According to r2SCAN+rVV10, As4Ga2HgSi in I-42m, tetragonal has a modulus of rigidity (G) of 42 GPa and an elastic modulus of 105 GPa.
At the DFT-r2SCAN level, perovskite CaNbO3 shows a modulus of rigidity (G) of 83 GPa and an elastic modulus of 215 GPa.
At the r2SCAN+rVV10 level, Be2PH in P21/m shows a modulus of rigidity (G) of 57 GPa and an elastic modulus of 131 GPa.
At the DFT-r2SCAN level, Li2Cu5S5 in R3m shows a modulus of rigidity (G) of 21 GPa and an elastic modulus of 56 GPa.
According to DFT-r2SCAN, BCSc in P6_3/mmc, hexagonal has a modulus of rigidity (G) of 225 GPa and an elastic modulus of 510 GPa.
At the r2SCAN+rVV10 level, AuGa2LiTe4 in P-4m2, tetragonal shows a modulus of rigidity (G) of 15 GPa and an elastic modulus of 40 GPa.
At the DFT-r2SCAN level, Sc8O7N in Fm-3m shows a modulus of rigidity (G) of 125 GPa and an elastic modulus of 309 GPa.
According to DFT-r2SCAN, AlBa2BiSe2Te3 in Cmc2_1, orthorhombic has a modulus of rigidity (G) of 15 GPa and an elastic modulus of 40 GPa.
According to r2SCAN+U+rVV10, Cl2OW in Immm, orthorhombic has a modulus of rigidity (G) of 32 GPa and an elastic modulus of 80 GPa.
According to DFT-r2SCAN, InRh4Sc3 in Im-3m, cubic has a modulus of rigidity (G) of 64 GPa and an elastic modulus of 169 GPa.
At the r2SCAN+rVV10 level, orthorhombic Bi2O5Si in Cmc2_1, orthorhombic shows a modulus of rigidity (G) of 53 GPa and an elastic modulus of 133 GPa.
At the DFT-r2SCAN level, MnO4Ti in Cmmm, orthorhombic shows a modulus of rigidity (G) of 125 GPa and an elastic modulus of 319 GPa.
At the DFT-r2SCAN level, As3Sb4Sn in R3m, rhombohedral shows a modulus of rigidity (G) of 18 GPa and an elastic modulus of 47 GPa.
At the DFT-PBEsol level, Sn2Te5Y5 in I4/mmm, tetragonal shows a modulus of rigidity (G) of 33 GPa and an elastic modulus of 83 GPa.
At the r2SCAN+U level, V3MoO6 in R3 shows a modulus of rigidity (G) of 62 GPa and an elastic modulus of 170 GPa.
Measurements on C2SiTi3 (P63/mmc) find a shear modulus of 144 GPa (polycrystal, 298 K, resonant ultrasound spectroscopy) and a Young's modulus of 340 GPa (298 K). At the DFT-r2SCAN level, C2SiTi3 MAX phase shows a modulus of rigidity (G) of 148 GPa and an elastic modulus of 354 GPa.
According to DFT-r2SCAN, BN2Ti4 in Cmcm, orthorhombic has a modulus of rigidity (G) of 148 GPa and an elastic modulus of 365 GPa.
According to DFT-PBEsol, Cl2Y in P6_3/mmc, hexagonal has a modulus of rigidity (G) of 7 GPa and an elastic modulus of 17 GPa.
At the r2SCAN+U level, BaCo2MnO6 in R-3, rhombohedral shows a modulus of rigidity (G) of 55 GPa and an elastic modulus of 142 GPa.
According to r2SCAN+rVV10, Ca2PrAs2Br in P-3m1 has a modulus of rigidity (G) of 29 GPa and an elastic modulus of 73 GPa.
According to r2SCAN+rVV10, CdGaSSb in Pmn2_1, orthorhombic has a modulus of rigidity (G) of 25 GPa and an elastic modulus of 65 GPa.
At the DFT-r2SCAN level, half-Heusler HfRhSb shows a modulus of rigidity (G) of 71 GPa and an elastic modulus of 184 GPa.
At the DFT-r2SCAN level, MgPb4S5 in I4/m, tetragonal shows a modulus of rigidity (G) of 28 GPa and an elastic modulus of 71 GPa.
As measured, NiO (Fm-3m) has a shear modulus of 84 GPa (298 K, fully dense) and a Young's modulus of 220 GPa (298 K, fully dense). At the r2SCAN+U+rVV10 level, bunsenite (NiO) shows a modulus of rigidity (G) of 110 GPa and an elastic modulus of 283 GPa.
According to DFT-r2SCAN, AuIn6Sr in P4/mmm, tetragonal has a modulus of rigidity (G) of 15 GPa and an elastic modulus of 41 GPa.
At the r2SCAN+rVV10 level, Cu2Na2SSe in P-6m2, hexagonal shows a modulus of rigidity (G) of 28 GPa and an elastic modulus of 70 GPa.
At the r2SCAN+U level, MnNi4O5 in R-3m, rhombohedral shows a modulus of rigidity (G) of 98 GPa and an elastic modulus of 254 GPa.
At the DFT-r2SCAN level, Mo9TcTi2 in P-3m1, trigonal shows a modulus of rigidity (G) of 109 GPa and an elastic modulus of 285 GPa.
At the r2SCAN+rVV10 level, AgIn3Sb2Te2 in P-4m2, tetragonal shows a modulus of rigidity (G) of 17 GPa and an elastic modulus of 46 GPa.
At the DFT-PBEsol level, RuIr2ZnGa2Ge2 in Pnn2 shows a modulus of rigidity (G) of 84 GPa and an elastic modulus of 219 GPa.
At the DFT-PBEsol level, CuIn8Tc2 in P4/mmm, tetragonal shows a modulus of rigidity (G) of 50 GPa and an elastic modulus of 127 GPa.
According to r2SCAN+U, HfO4V in Pca2_1, orthorhombic has a modulus of rigidity (G) of 78 GPa and an elastic modulus of 202 GPa.